formula & case & theory & remark & C_Q (e²qQ/h) of ¹⁷O [MHz] & electric field gradient asymmetry parameter \\
\hline
amorphous InGaZnO4 with a low mass density of 4.75 g cm⁻³ & O atom (bonded to 2 Ga and 1 Zn; 3.11 Å from the defect) at interstitial H (charge +1; as a hydroxyl; nearest metals Ga at 2.4 Å, Zn at 2.5 Å, Zn at 2.7 Å, Zn at 2.7 Å and Zn at 3.2 Å) & r2SCAN & such values missed their lab check; a learned potential made the glass & 4.70 & 0.66 \\